GGA-PBEsol predicts that a (10-10) slab of Li6AgZn (space group R-3m) (film thickness 5.2 Å) has a surface energy of 0.60 J/m².
DFT-LDA gives a (110) slab of zinc-blende AlP (space group F-43m) (film thickness 7.7 Å) (remark: doubtful: it includes the strain energy of another functional's geometry) a surface energy of 1.11 J/m².
DFT-LDA gives a (110) slab of delta-TiH2 (space group Fm-3m) (film thickness 13.9 Å) (remark: doubtful: it includes the strain energy of another functional's geometry) a surface energy of 1.98 J/m².
GGA-PBEsol gives the (010) surface of HfTiO4 (space group Pc) (9.4 Å film) a surface energy of 1.05 J/m².
DFT-LDA predicts that a (11-20) slab of Ca2Y2CAs2 (space group P-6m2) (film thickness 6.2 Å) (remark: doubtful: it includes the strain energy of another functional's geometry) has a surface energy of 1.04 J/m².
GGA-PBE gives a (101) slab of Ir2ZnB2 (space group I4/mmm) (film thickness 5.8 Å) a surface energy of 2.02 J/m².
When Co (β (HCP), P63/mmc) is measured, the mean surface energy is 2.1 J/m². SevenNet-l3i5 (machine-learned potential) predicts that a (10-10) slab of hcp Co (film thickness 13.0 Å) has a surface energy of 1.95 J/m².
r2SCAN+SOC predicts that the (100) surface of HfNbO4 (space group Pmmn) (7.1 Å film) (remark: doubtful: it includes the strain energy of another functional's geometry) has a surface energy of 1.00 J/m².
Measurements on SiO2 (quartz, P3121) find a mean surface energy of 0.78 J/m² (powder). PBEsol+D3(BJ) gives a (0001) slab of alpha-quartz SiO2 (film thickness 9.2 Å) (remark: doubtful: it includes the strain energy of another functional's geometry) a surface energy of 2.41 J/m².
GGA-PBEsol predicts that a (11-20) slab of B2NP (space group R3m) (film thickness 5.8 Å) has a surface energy of 0.19 J/m².
GGA-PBE gives the (100) surface of LaNi2P2 (space group I4/mmm) (6.0 Å film) a surface energy of 1.31 J/m².
r2SCAN meta-GGA gives a (111) slab of L12 Pt3Mn (space group Pm-3m) (film thickness 6.8 Å) a surface energy of 1.80 J/m².
GGA-PBEsol predicts that a (0001) slab of ilmenite CdSnO3 (space group R-3) (film thickness 10.0 Å) has a surface energy of 0.58 J/m².
r2SCAN meta-GGA gives a (110) slab of L10 CoNi (film thickness 8.6 Å) (remark: doubtful: it includes the strain energy of another functional's geometry) a surface energy of 2.48 J/m².
PET-OMat-S (machine-learned potential) predicts that the (001) surface of HfZr2N3 (space group I4/mmm) (20.4 Å film) has a surface energy of 1.29 J/m².
GGA-PBE predicts that a (101) slab of La2O2Te (space group I4/mmm) (film thickness 3.9 Å) has a surface energy of 0.62 J/m².
Experiment gives In (I4/mmm) a mean surface energy of 0.63 J/m² (generally measured just below melting point). PBE+D3(BJ) predicts that a (001) slab of In (space group Cmce) (film thickness 7.6 Å) (remark: doubtful: it includes the strain energy of another functional's geometry) has a surface energy of 0.39 J/m².
PET-OMat-S (machine-learned potential) predicts that a (11-20) slab of WC-type VN (space group P-6m2) (film thickness 8.2 Å) has a surface energy of 3.10 J/m².
SevenNet-l3i5 (machine-learned potential) gives a (110) slab of chalcopyrite CdGeAs2 (space group I-42d) (film thickness 12.6 Å) a surface energy of 0.44 J/m².
PW91 predicts that a (110) slab of TaNbC2 (space group P4/mmm) (film thickness 8.9 Å) (remark: doubtful: it includes the strain energy of another functional's geometry) has a surface energy of 1.45 J/m².
GGA-PBEsol gives a (110) slab of chalcopyrite CuInSe2 (space group I-42d) (film thickness 4.1 Å) a surface energy of 0.36 J/m².
PET-OMat-S (machine-learned potential) gives a (100) slab of Ni2Cu5 (space group C2/m) (film thickness 8.2 Å) a surface energy of 1.86 J/m².
r2SCAN meta-GGA gives a (0001) slab of Tl6TeO6 (space group R-3) (film thickness 11.2 Å) (remark: doubtful: it includes the strain energy of another functional's geometry) a surface energy of 0.22 J/m².
SevenNet-0 (machine-learned potential) predicts that the (110) surface of AuIn4 (space group Ccce) (11.4 Å film) has a surface energy of 0.35 J/m².
WC gives the (110) surface of TiVSi4 (space group F222) (8.1 Å film) (remark: doubtful: it includes the strain energy of another functional's geometry) a surface energy of 2.68 J/m².
GGA-PBEsol gives a (11-20) slab of wurtzite CdS (space group P6_3mc) (film thickness 4.2 Å) (remark: doubtful: it includes the strain energy of another functional's geometry) a surface energy of 0.37 J/m².
GGA-PBEsol predicts that a (100) slab of ZrSnTe (space group P4/nmm) (film thickness 4.1 Å) (remark: doubtful: it includes the strain energy of another functional's geometry) has a surface energy of 0.76 J/m².
optB88-vdW gives a (100) slab of α-ZrSi (film thickness 13.9 Å) a surface energy of 2.48 J/m².
DFT-LDA gives a (110) slab of B2 TmZn (film thickness 4.9 Å) a surface energy of 1.12 J/m².
GGA-PBE gives a (100) slab of LiGaSSe (space group Pmn2_1) (film thickness 3.9 Å) (remark: doubtful: it includes the strain energy of another functional's geometry) a surface energy of 0.23 J/m².
BLYP gives the (100) surface of BaMgGe (space group P4/nmm) (11.6 Å film) (remark: doubtful: it includes the strain energy of another functional's geometry) a surface energy of 0.53 J/m².
GGA-PBEsol predicts that a (100) slab of PtPdSi (space group C2/m) (film thickness 6.5 Å) has a surface energy of 1.33 J/m².